DFT results

When the (10-10) surface of Ti2InN in P63/mmc (10.6 Å film) is calculated with DFT (LDA) (remark: doubtful: it includes the strain energy of another functional's geometry), the surface energy per unit area is 2.55 J/m2. We ran DFT (PBEsol) on the (10-10) face of InCuSc in P-62m, No. 189 (d$_{slab}$ = 12.7 Å) and found that its surface energy per unit area is 1.61 J/m2.